First-principles data

tetragonal Cs2NbBr4I2 [I4/mmm] was studied in r²SCAN, where its E_form equals -1.5 eV/atom.
Within BEEF-vdW, γ-MoC [P-6m2] (+1% uniaxial strain along [1-100]) is found to have a calculated band gap Eg of 0.0 eV. Measurements on unstrained MoC (phase not stated) find a band gap of 0 eV (a metal, no gap).
monoclinic HfV2N3 [P21/m] was studied in r²SCAN, where its V/N equals 10 Å3/atom.
monoclinic Cs4Pb4I3Cl9 [Pm] was studied in r²SCAN, where its shortest center-to-vertex distance in the Pb coordination polyhedron equals 2.714 Å and its longest Pb–neighbour distance in the first coordination sphere equals 3.440 Å.
Within PBEsol+SOC, tetragonal SrMnP [P4/nmm] (pressure: 1.5 GPa) is found to have a net spin moment of 0.5 μ_B/atom.
Within r²SCAN, tetragonal Nb2CrRh [P4/mmm] is found to have a density of states within about 0.2 eV of the Fermi energy of 0.717 states/eV per atom and a mean Fermi velocity ⟨vF⟩ of 3.859 10⁵ m/s.
Within mBJ, hexagonal ScAgO2 [P63/mmc] is found to have a mh* (harmonic average over directions) of 1.601 m0.
Within LDA, rhombohedral KCuF6 [R-3] (remark: without LO-TO splitting) is found to have an ω_max(Γ) of 629 1/cm.
Within MACE-MPA-0+D3(BJ) (machine-learned potential), tetragonal MgHgPb2As4 [I-4] (under biaxial strain of +0.5% in the (001) plane) is found to have a V/N of 29 Å3/atom.
Within PBEsol, trigonal PbMgSnS3 [P3m1] is found to have a ρ of 5.521 g/cm³, a mean NN distance of 2.768 Å, a unit cell dimension a of 3.964 Å, a c-axis length of 9.868 Å and a ⟨dNN⟩ (Mg site, 6-fold coordination) of 2.670 Å.
Within BLYP, tetragonal Sr4ZnCdSi4O2S12 [P-4] (+3% [100] uniaxial strain) is found to have a calculated lowest direct bandgap of 3.209 eV.
Fe4ZnGa3 [R-3m] was studied in HSE06 (remark: doubtful: the run may have ended in a false, metastable or unconverged electronic or spin state), where its density of states within about 0.2 eV of the Fermi energy equals 0.361 states/eV per atom, its spin polarization ratio near the Fermi energy equals -46.87 % and its maximum spin magnetic moment on a single atom equals 2.822 Bohr magnetons.
L12 FePd3 [Pm-3m] (-1.6% uniaxial strain along [110]) was studied in PBEsol, where its net spin moment equals 1.1 μ_B/atom. Measurements on unstrained FePd3 (Cu3Au type, Pm-3m) find a saturation moment per atom of 1 μB (approximate value).
monoclinic Ga2SeSTe [Cc] ([010]–[001] shear strain: +1.5%) was studied in HSE06, where its calculated band gap Eg equals 2.8 eV.
trigonal Ga4B2As5Sb [P3m1] was studied in PBEsol (remark: without LO-TO splitting), where its ω_max(Γ) equals 644 1/cm.
Within optB88-vdW, Sc4TiSe3 [Cmmm] (remark: not the ground state) is found to have a density of states within about 0.2 eV of the Fermi energy of 0.804 states/eV per atom, a spin polarization ratio near the Fermi energy of 5.65 % and a maximum spin magnetic moment on a single atom of 1.572 Bohr magnetons.